DFT results

* MgCo<sub>2</sub>Sn<sub>4</sub> [No. 166]: r2SCAN meta-GGA principal EFG component V<sub>zz</sub> at the Mg site -2.63 ×10²¹ V/m², EFG asymmetry parameter η at the Mg site 0.00, unsigned quadrupole coupling constant (QCC) of Mg 12.7 MHz, highest zero-field quadrupole resonance frequency of the Mg nuclei 3.80 MHz, principal EFG component V<sub>zz</sub> at the Co site 1.75 ×10²¹ V/m², EFG asymmetry parameter η at the Co site 0.00
* Mn2Ru3Al [Cmmm], 99Ru Mössbauer spectrum: r2SCAN meta-GGA mean IS (vs. metallic Ru) -0.20 mm/s
* TaNi<sub>6</sub>Al [No. 194]: r2SCAN meta-GGA electronic density of states N(E<sub>F</sub>) with SO coupling 0.15 per eV per atom, cohesive energy E<sub>c</sub> including the spin-orbit interaction 5.22 eV/atom
* HgNi<sub>2</sub>F<sub>6</sub> [No. 162]: r2SCAN+U shifted to the HSE06 gap refractive index extrapolated to infinite wavelength 1.63, optical permittivity ε<sub>opt</sub> 2.65, n(589 nm) 1.65, long-wavelength Δn 0.008, birefringence Δn at 589 nm 0.008, constringence 36
* MgCd<sub>2</sub>ZnO<sub>4</sub> [No. 74]: r2SCAN meta-GGA energy separation between the two highest valence bands 0.00 eV
* Zr6NbRh5 [Immm]: r2SCAN meta-GGA average Bader volume of Zr 14.0 Å3, average Bader volume of Nb 20.0 Å3, average Bader volume of Rh 22.2 Å3
* Mn(H2PO4)2·4H2O [P-1]: r2SCAN+U+rVV10 B/G 2.55, longitudinal wave speed c<sub>L</sub> 4.78 km s⁻¹, transverse sound velocity 2.42 km s⁻¹, average speed of sound 2.72 km s⁻¹, Debye temperature 391 K, κ<sub>min</sub> 1.3 W/mK
* HfBe<sub>5</sub> [No. 191]: r2SCAN meta-GGA avg. Bader charge (Hf) 1.36 e, avg. Bader charge (Be) -0.27 e